Task: estimate the r²SCAN+D3(BJ)-ATM result for the (001) surface plane of orthorhombic Zn$_3$ZrSc (Cmcm, No. 63) (film 8.5 angstroms in thickness).
Answer: density of states N(E) averaged over approximately E$_F$ ± 0.2 eV 1.262 states/eV per atom

Task: estimate the N12-SX result for the (010) surface plane of monoclinic GaRbP (C2/m, No. 12) (film 5.9 angstroms in thickness).
Answer: VBM depth below vacuum 2.59 eV

Q: What does r2SCAN give for orthorhombic NbCuCs$_2$S$_4$ (Fddd, No. 70)?
A: The m$_e$* is 2.38 mₑ.

Task: estimate the PBEsol result for a neutral Zr-site vacancy (VZr) in tetragonal PdNb$_2$Zr$_2$ (I4/mmm, No. 139) (25-site supercell, all Δμ = 0 relative to the elemental phases).
Answer: formation energy E$_f$ 3.08 eV

Task: estimate the HSE06 result for monoclinic Sn$_2$Au$_3$Sr (C2/m, No. 12) (remark: doubtful: it includes the strain energy of another functional's geometry).
Answer: heat of formation -0.45 eV atom⁻¹

Task: estimate the PET-OMat-S (machine-learned potential) result for the (100) surface of PdAg5 (Cmmm) (4.0 Å film).
Answer: surface energy γ 0.93 J/m2

Q: What does PBEsol give for the (110) surface plane of tetragonal Al$_4$ZnIr$_5$ (P4/mmm, No. 123) (film 8.4 angstroms in thickness)?
A: The calculated VBM–CBM gap is 0.00 eV.

Q: What does HSE06 give for the (001) surface plane of tetragonal Pd$_2$Ta (I4/mmm, No. 139) (film 16.7 angstroms in thickness)?
A: The work function is 5.24 eV.